Formula, Space group, Case, Method, Remark, Result
Sr₂FeAlO₆, "P4/mmm, #123", "neutral vacancy on the Sr sublattice (VSr), 40-atom simulation cell", HSE06, doubtful, total magnetization of the cell 17.95 Bohr magnetons
3R-CuAlO₂, -, "Pb-for-Cu substitution (PbCu), 25% Pb doping", r2SCAN+rVV10, -, calculated maximum gap around the Fermi energy 0.560 eV; calculated E_LUMO − E_HOMO 0.000 eV
Ti₂Ru, "Cmcm, #63", -, HSE06, doubtful: it includes the strain energy of another functional's geometry, formation enthalpy -0.67 eV/atom
NaBaTa2O6, Cmmm, "neutral O vacancy (site 2 of 2), 30-atom cell, from the pure elements", PBEsol, -, formation energy E_f 6.68 eV